Calculated properties

[DFT (PBE)] MgS4SeZn4 (space group R3m): electron effective mass m* = 0.17 m₀
[DFT (PBEsol)] AsGa3P2 (space group P3m1): unit-cell edge length a = 3.898 Å, unit-cell parameter c = 9.535 Å
[DFT (PBEsol)] KLi2NaTe2 (space group Pmma), (110) surface plane, 4.6 Å thick: EA = 1.83 eV
[DFT (r2SCAN)] Co2CuTa (space group P3m1), (11-20) surface plane, 8.0 Å thick: density of states within about 0.2 eV of the Fermi energy = 0.907 states/eV per atom, spin polarisation near the Fermi level = -25.97 %, maximum spin magnetic moment on a single atom = 1.945 Bohr magnetons
[PBE+D3(BJ)] LaLuS3 (space group P21/m), (100) surface, 20.6 Å film: ionization potential = 5.50 eV
[DFT (PBE)] CdO3Zn2 (space group Imm2), (010) surface plane, 5.1 Å thick: mean distance to the closest neighbouring atom = 1.944 Å, separation of the film's two opposite outermost atomic planes = 3.611 Å, minimum nearest-neighbour distance = 1.874 Å
[DFT (PBEsol)] CoGeNiSi (space group Pmn2_1), (010) surface plane, 5.3 Å thick: γ_surf = 2.32 J/m^2
[PET-OMat-S (machine-learned potential)] damiaoite (In2Pt), Bi_In, 1 in every 16 substituted: substitutional energy = 0.59 eV